First-principles data

* Ag₂AuSn₂ (#2): r2SCAN reflectance (λ = 450 nm) 67 %, reflectance (λ = 550 nm) 67 %, reflectance (λ = 633 nm) 71 %, reflectance (λ = 650 nm) 72 %
* Li₂SrPaBr₈ (#2): r2SCAN+rVV10 Pa-projected spin moment magnitude from a calculation with spin-orbit coupling 0.89 μ_B, net spin magnetic moment including spin–orbit interaction 0.94 μB per formula unit
* Ta₃W (#123): r2SCAN bare intraband plasma frequency ħω_p 8.17 eV, lowest unscreened intraband plasma energy over electric-field directions 8.05 eV, energy of the lowest plasmon mode 23.42 eV, −ε′/ε″ (633 nm) 0.04, fraction of incident sunlight absorbed by an opaque specimen 34 %, daylight transmission at 10 nm thickness 31 %
* Sc₅Mg₄Pt₄ (#87): r2SCAN stiffness matrix element C16 -6.6 GPa
* ZrPdPtZn (#216): r2SCAN formation energy -0.8 eV per atom
* CoPa₄O₁₀ (#87): r2SCAN+U N(EF) including spin-orbit coupling 0.65 per eV per atom
* Ca₂Ga₂Al₅ (#123): r2SCAN PDOS(EF) of calcium 3d orbitals per eV per atom of Ca 0.36, PDOS(EF) of gallium 4s orbitals per eV per atom of Ga 0.036, PDOS(EF) of gallium 4p orbitals per eV per atom of Ga 0.25, PDOS(EF) of aluminum 3p orbitals per eV per atom of Al 0.22
* GaSi₂HS (#160): r2SCAN+rVV10 mean atomic volume 19 A^3/atom
* YNiGe₃ (#107): r2SCAN reflectance (λ = 450 nm) 59 %, reflectance (λ = 550 nm) 60 %, reflectance (λ = 633 nm) 62 %, reflectance (λ = 650 nm) 63 %
* YMg₄Pt₁₅ (#123): r2SCAN Drude plasma energy ħΩ_p 4.80 eV, r.m.s. Fermi speed 3.84 ×10⁵ m/s, λ × ρ0 9.42 ×10⁻¹⁶ Ω m², plasma frequency along the direction where it is lowest 3.89 eV, plasma frequency along the direction where it is highest 5.20 eV, resistivity scaling figure of merit ρλ for the best axis 7.99 ×10⁻¹⁶ Ω m²
* Na₂Pb₂OsO₆ (#12): r2SCAN magnetic moment at the Os site 0.95 μ_B
* C₉H₁₈F₃O₃STe₂ (#2): r2SCAN+rVV10 per-atom electron population of the occupied C(2p) states 2.9, DOS-weighted average of E − E_VBM over occupied C 2p states -4.78 eV, per-atom electron population of the occupied H(1s) states 0.7, DOS-weighted average of E − E_VBM over occupied H 1s states -4.82 eV, per-atom electron population of the occupied O(2p) states 4.8, DOS-weighted average of E − E_VBM over occupied O 2p states -3.78 eV